Compound, Symmetry, Theory, Result
Nb4 Rh2 Ta5, No. 12, r2SCAN meta-GGA, imaginary dielectric function ε2 (interband only) at 3 eV 16; imaginary dielectric function ε2 (interband only) at 5 eV 14
Ag4 S1 Te1, No. 74, r2SCAN meta-GGA, imaginary dielectric function ε2 (interband only) at 0.5 eV 5.7; imaginary dielectric function ε2 (interband only) at 0.75 eV 5.4; imaginary dielectric function ε2 (interband only) at 1 eV 6.1; imaginary dielectric function ε2 (interband only) at 1.25 eV 9.8; imaginary dielectric function ε2 (interband only) at 1.5 eV 12; imaginary dielectric function ε2 (interband only) at 2 eV 8.0
Au2 Sn1, No. 139, r2SCAN meta-GGA, imaginary dielectric function ε2 (interband only) at 0.5 eV 35; imaginary dielectric function ε2 (interband only) at 0.75 eV 30; imaginary dielectric function ε2 (interband only) at 1 eV 32; imaginary dielectric function ε2 (interband only) at 1.25 eV 38; imaginary dielectric function ε2 (interband only) at 1.5 eV 30; imaginary dielectric function ε2 (interband only) at 2 eV 21
Ag3 Au1 Mg3 Zn2, No. 189, r2SCAN meta-GGA, imaginary dielectric function ε2 (interband only) at 0.5 eV 69; imaginary dielectric function ε2 (interband only) at 0.75 eV 72; imaginary dielectric function ε2 (interband only) at 1 eV 71; imaginary dielectric function ε2 (interband only) at 1.25 eV 47; imaginary dielectric function ε2 (interband only) at 1.5 eV 28; imaginary dielectric function ε2 (interband only) at 2 eV 13
TaNi4Al5, P4/mmm, r2SCAN meta-GGA, imaginary dielectric function ε2 (interband only) at 0.5 eV 80; imaginary dielectric function ε2 (interband only) at 0.75 eV 33; imaginary dielectric function ε2 (interband only) at 1 eV 24; imaginary dielectric function ε2 (interband only) at 1.25 eV 19; imaginary dielectric function ε2 (interband only) at 1.5 eV 19; imaginary dielectric function ε2 (interband only) at 2 eV 16
Al5 La1 Pt2, No. 71, r2SCAN meta-GGA, imaginary dielectric function ε2 (interband only) at 3 eV 14; imaginary dielectric function ε2 (interband only) at 5 eV 8.0
HfRh6Ge4, P-6m2, r2SCAN meta-GGA, imaginary dielectric function ε2 (interband only) at 0.5 eV 37; imaginary dielectric function ε2 (interband only) at 0.75 eV 44; imaginary dielectric function ε2 (interband only) at 1 eV 37; imaginary dielectric function ε2 (interband only) at 1.25 eV 30; imaginary dielectric function ε2 (interband only) at 1.5 eV 23; imaginary dielectric function ε2 (interband only) at 2 eV 22
Ba2AgTe, Cmcm, r2SCAN+rVV10, imaginary dielectric function ε2 (interband only) at 3 eV 5.9; imaginary dielectric function ε2 (interband only) at 5 eV 4.5
Au1 Pt4 Si3 Sr2, No. 115, r2SCAN meta-GGA, imaginary dielectric function ε2 (interband only) at 3 eV 7.9; imaginary dielectric function ε2 (interband only) at 5 eV 5.4
Ag1 Au4 Ca2 Zn3, No. 115, r2SCAN meta-GGA, imaginary dielectric function ε2 (interband only) at 3 eV 4.1; imaginary dielectric function ε2 (interband only) at 5 eV 5.4
Ir1 Te5, No. 12, r2SCAN+rVV10, imaginary dielectric function ε2 (interband only) at 0.5 eV 81; imaginary dielectric function ε2 (interband only) at 0.75 eV 44; imaginary dielectric function ε2 (interband only) at 1 eV 45; imaginary dielectric function ε2 (interband only) at 1.25 eV 35; imaginary dielectric function ε2 (interband only) at 1.5 eV 27; imaginary dielectric function ε2 (interband only) at 2 eV 19
Ge2 Nd1 Pt2, No. 139, r2SCAN meta-GGA, imaginary dielectric function ε2 (interband only) at 3 eV 10; imaginary dielectric function ε2 (interband only) at 5 eV 9.0
Mo5B3, I4/mcm, r2SCAN meta-GGA, imaginary dielectric function ε2 (interband only) at 3 eV 18; imaginary dielectric function ε2 (interband only) at 5 eV 16
Ga3 Ir4 La2 Sc1, No. 115, r2SCAN meta-GGA, imaginary dielectric function ε2 (interband only) at 0.5 eV 55; imaginary dielectric function ε2 (interband only) at 0.75 eV 18; imaginary dielectric function ε2 (interband only) at 1 eV 20; imaginary dielectric function ε2 (interband only) at 1.25 eV 26; imaginary dielectric function ε2 (interband only) at 1.5 eV 23; imaginary dielectric function ε2 (interband only) at 2 eV 19
Cu1 Ga1 Y1, No. 194, r2SCAN meta-GGA, imaginary dielectric function ε2 (interband only) at 3 eV 5.3; imaginary dielectric function ε2 (interband only) at 5 eV 10
Ta2 V1, No. 63, r2SCAN meta-GGA, imaginary dielectric function ε2 (interband only) at 3 eV 20; imaginary dielectric function ε2 (interband only) at 5 eV 12
Ag1 Al3 Zr2, No. 166, r2SCAN meta-GGA, imaginary dielectric function ε2 (interband only) at 3 eV 15; imaginary dielectric function ε2 (interband only) at 5 eV 11
As1 Hf2 Zr1, No. 63, r2SCAN meta-GGA, imaginary dielectric function ε2 (interband only) at 3 eV 15; imaginary dielectric function ε2 (interband only) at 5 eV 10
Au3 Cu2, No. 12, r2SCAN meta-GGA, imaginary dielectric function ε2 (interband only) at 3 eV 7.0; imaginary dielectric function ε2 (interband only) at 5 eV 4.9
As1 Fe1 N1 Pa1, No. 129, r2SCAN meta-GGA, imaginary dielectric function ε2 (interband only) at 3 eV 11; imaginary dielectric function ε2 (interband only) at 5 eV 9.4
Co2 La1 Si2 Sr1, No. 99, r2SCAN meta-GGA, imaginary dielectric function ε2 (interband only) at 0.5 eV 56; imaginary dielectric function ε2 (interband only) at 0.75 eV 35; imaginary dielectric function ε2 (interband only) at 1 eV 27; imaginary dielectric function ε2 (interband only) at 1.25 eV 21; imaginary dielectric function ε2 (interband only) at 1.5 eV 19; imaginary dielectric function ε2 (interband only) at 2 eV 15
Be1 Rh4 Si2, No. 123, r2SCAN meta-GGA, imaginary dielectric function ε2 (interband only) at 3 eV 12; imaginary dielectric function ε2 (interband only) at 5 eV 7.4
Mg1 Rh1 Sn1, No. 216, r2SCAN meta-GGA, imaginary dielectric function ε2 (interband only) at 3 eV 7.9; imaginary dielectric function ε2 (interband only) at 5 eV 4.3
Fe1 Mo1 Nb1 Ta1, No. 216, r2SCAN meta-GGA, imaginary dielectric function ε2 (interband only) at 3 eV 23; imaginary dielectric function ε2 (interband only) at 5 eV 15